{"compound": "CoSi2 (cobalt disilicide)", "space_group": "Fm-3m", "system": "(111) cleavage through a layer of substitutional Ta on Co sites, fluorite-type structure, 2.05 Ta per nm² (1 per 4 primitive surface cells), charge-neutral cell, cleaved between atomic planes 1.53 Å apart, Si-terminated on both sides", "method": "RPBE on rescaled r2SCAN geometries", "remark": "not checked against measurements", "change in the relaxed work of separation per Ta atom (its segregation energy from the crystal to the new surface, negative if it embrittles) [eV]": -0.92, "relative change in the relaxed work of separation (from the pure crystal's) [%]": -11.2, "relaxed work of separation (both faces together) [J/m²]": 2.33}